Calculated properties

At the r2SCAN level, hexagonal BeTaB [P6₃/mmc, #194] shows a magnetization M of 0.00 μ_B/atom. According to r²SCAN+rVV10, monoclinic VOSe [C2/m, #12] (remark: the magnetic order is undecided) has a magnetization M of 0.36 μ_B/atom. According to r²SCAN+rVV10, orthorhombic TaIrNiTe₂ [Pnma, #62] has a shear modulus of 32 GPa and a Young's modulus (Y) of 81 GPa. At the r2SCAN level, tetragonal W₇Ti [P4/mmm, #123] shows a density of 17.50 g cm⁻³, a formation energy with respect to competing phases of 0 meV per atom, a cohesion energy of 7.62 eV atom⁻¹ and an electronic density of states at the Fermi level N(E_F) of 0.35 per eV per atom. At the r²SCAN+U level, Sr4NiO5 [Pmmm] shows a magnetization M of 0.00 μ_B/atom. According to r²SCAN+rVV10, monoclinic WTaAlO₇ [P2₁/c, #14] has a density of 7.85 g cm⁻³, a formation energy with respect to competing phases of 21 meV per atom and a cohesion energy of 6.91 eV atom⁻¹. According to r²SCAN+rVV10, TaO2(NO3) [Cmme] has a V/N of 16.5 Å^3/atom. According to HSE06, MgCN2 [Pnma] has a calculated minimum direct energy gap of 5.72 eV. According to r2SCAN, cubic ordered Ta₀.₁₂₅Nb₀.₈₇₅Mn₂Sn [Fm-3m, #225] has a shear modulus of 48 GPa and a Young's modulus (Y) of 126 GPa. According to r2SCAN, orthorhombic Mn₂BaSbP [Cmcm, #63] has a magnetization M of 0.00 μ_B/atom. At the HSE06 level, CoAlS3 [Pnma] shows a calculated energy gap of 2.44 eV. At the r²SCAN+rVV10 level, cubic HgCs₂S [Fm-3m, #225] shows a ΔH_f of -0.89 eV atom⁻¹. At the r²SCAN+rVV10 level, Co2NbTe6 [C2/m] shows a V/N of 25.2 Å^3/atom. At the r²SCAN+U level, monoclinic Ni₄CuO₅(31-2) surface [C2/m, #12] shows a surface formation energy of 1.01 J/m^2. According to r²SCAN+rVV10, tetragonal ZnSb₂ [I4₁/amd, #141] has a magnetization M of 0.00 μ_B/atom. According to r²SCAN+rVV10, monoclinic BiTa₇P [C2/m, #12] has a V/N of 18.8 Å^3/atom.